{"formula": "PtZrVS6", "sg": "P3m1", "xc": "PBEsol+DMFT", "calculated band gap [eV]": 0.00}
{"formula": "Ge2Bi2Te5", "sg": "Cm", "case": "biaxially strained by +1.6% in the (100) plane, cell otherwise fixed", "xc": "evGW0@PBEsol", "calculated smallest direct gap [eV]": 0.600}
{"formula": "GaZnCuIr", "sg": "I-4m2", "xc": "PET-OMat-S (machine-learned potential)", "elastic constant C44 [GPa]": 66.23, "Poisson's ratio (Hill average)": 0.354, "longitudinal speed of sound in a polycrystal [km/s]": 4.448, "transverse speed of sound in a polycrystal [km/s]": 2.114, "elastic Debye temperature [K]": 295.6}
{"formula": "VZrSe4", "sg": "P2/m", "xc": "OFR2", "net moment [μB/atom]": 0.19}